Calculations on polar orthorhombic (Pca21) ZrO₂ with 12.5% Ge on the cation sites, the dopants clustered on neighbouring sites (unstrained Zr₂₈Ge₄O₆₄ supercell) with r2SCAN+rVV10 (remark: not checked against measurements) yield an a-axis lattice constant of 5.310 Å, a b of 5.004 Å and a c-axis length of 5.047 Å.